We ran HSE06 with spin–orbit coupling on valence-band holes in Sr3Ga2P4 (space group Pnnm) and found that its thermoelectric power at room temperature and a carrier density of 1e+21 cm⁻³ is 25 μV/K.

When valence-band holes in Sr2SnO2Se2 (space group C2/m) is calculated with HSE06 with spin–orbit coupling, the thermoelectric power at room temperature and a carrier density of 1e+18 cm⁻³ is 628 μV/K, the thermoelectric power at room temperature and a carrier density of 1e+19 cm⁻³ is 430 μV/K, the thermoelectric power at room temperature and a carrier density of 1e+20 cm⁻³ is 236 μV/K and the thermoelectric power at room temperature and a carrier density of 1e+21 cm⁻³ is 75 μV/K.

We ran HSE06 with spin–orbit coupling on valence-band holes in InF3 (space group Pm-3m) and found that its thermoelectric power at room temperature and a carrier density of 1e+20 cm⁻³ is 309 μV/K and its thermoelectric power at room temperature and a carrier density of 1e+21 cm⁻³ is 115 μV/K.

We ran r²SCAN with spin–orbit coupling on holes in WGe2 (space group Pnma) (remark: The undoped crystal's own electrons and holes change the coefficient by 10 μV/K or more up to 10²¹ per cm³ at 300 K, up to 10²¹ at 600 K and up to 10²¹ at 900 K, and the second set's often at heavier doping and lower temperature too. Those values hang on the overlap, and on giving electrons and holes the same relaxation time. HSE06 gives these bands no gap) and found that its thermoelectric power at room temperature and a carrier density of 1e+18 cm⁻³ is 7 μV/K.

We ran HSE06 with spin–orbit coupling on valence-band holes in Bi(SO4)F (space group C2/m) and found that its thermoelectric power at room temperature and a carrier density of 1e+18 cm⁻³ is 649 μV/K, its thermoelectric power at room temperature and a carrier density of 1e+19 cm⁻³ is 451 μV/K, its thermoelectric power at room temperature and a carrier density of 1e+20 cm⁻³ is 255 μV/K and its thermoelectric power at room temperature and a carrier density of 1e+21 cm⁻³ is 79 μV/K.

When electron transport in BaPdAs2 (space group Cmcm) is calculated with r²SCAN with spin–orbit coupling (remark: The undoped crystal's own electrons and holes change the coefficient by 10 μV/K or more up to 10²¹ per cm³ at 300 K, up to 10²¹ at 600 K and up to 10²¹ at 900 K, and the second set's often at heavier doping and lower temperature too. Those values, of which some even have their sign reversed, hang on the overlap, and on giving electrons and holes the same relaxation time. r2SCAN can close a real gap), the thermoelectric power at room temperature and a carrier density of 1e+18 cm⁻³ is 4 μV/K, the thermoelectric power at room temperature and a carrier density of 1e+19 cm⁻³ is 4 μV/K and the thermoelectric power at room temperature and a carrier density of 1e+20 cm⁻³ is 4 μV/K.

When electron transport in fibrous red P is calculated with r²SCAN with spin–orbit coupling, the thermoelectric power at room temperature and a carrier density of 1e+21 cm⁻³ is -74 μV/K.

We ran r²SCAN with spin–orbit coupling on electron transport in Mg2Ir5AlB2 (space group P4/mbm) (remark: The undoped crystal's own electrons and holes change the coefficient by 10 μV/K or more up to 10²¹ per cm³ at 300 K, up to 10²¹ at 600 K and up to 10²¹ at 900 K, and the second set's often at heavier doping and lower temperature too. Those values, of which some even have their sign reversed, hang on the overlap, and on giving electrons and holes the same relaxation time. r2SCAN can close a real gap) and found that its thermoelectric power at room temperature and a carrier density of 1e+18 cm⁻³ is 6 μV/K, its thermoelectric power at room temperature and a carrier density of 1e+19 cm⁻³ is 6 μV/K and its thermoelectric power at room temperature and a carrier density of 1e+20 cm⁻³ is 6 μV/K.

We ran HSE06 with spin–orbit coupling on valence-band holes in Li4(OH)3Br (space group P21/m) (remark: The holes are so heavy that they may hop rather than move in bands, which the calculation assumes) and found that its thermoelectric power at room temperature and a carrier density of 1e+18 cm⁻³ is 696 μV/K, its thermoelectric power at room temperature and a carrier density of 1e+19 cm⁻³ is 498 μV/K, its thermoelectric power at room temperature and a carrier density of 1e+20 cm⁻³ is 305 μV/K and its thermoelectric power at room temperature and a carrier density of 1e+21 cm⁻³ is 138 μV/K.

We ran HSE06 with spin–orbit coupling on valence-band holes in ordered GeTe0.8Se0.2 (space group C2/m) and found that its thermoelectric power at room temperature and a carrier density of 1e+21 cm⁻³ is 36 μV/K.

We ran HSE06 with spin–orbit coupling on valence-band holes in BiRe2O6 (space group C2/c) and found that its thermoelectric power at room temperature and a carrier density of 1e+18 cm⁻³ is -13 μV/K, its thermoelectric power at room temperature and a carrier density of 1e+19 cm⁻³ is -13 μV/K and its thermoelectric power at room temperature and a carrier density of 1e+20 cm⁻³ is -13 μV/K.

When valence-band holes in 10H-ZnS is calculated with HSE06 with spin–orbit coupling, the thermoelectric power at room temperature and a carrier density of 1e+18 cm⁻³ is 542 μV/K, the thermoelectric power at room temperature and a carrier density of 1e+19 cm⁻³ is 347 μV/K and the thermoelectric power at room temperature and a carrier density of 1e+20 cm⁻³ is 175 μV/K.